DFT results

| Compound | Space group | experimental value | Method | Calculated band gap [eV] |
|---|---|---|---|---|
| LiMgSn | P63/mmc, hexagonal | - | LDA (VWN) | 0.00 |
| Cu2O | Pn-3m | band gap 2.0 eV (0 K) | HSE06+D3(BJ) | 1.95 |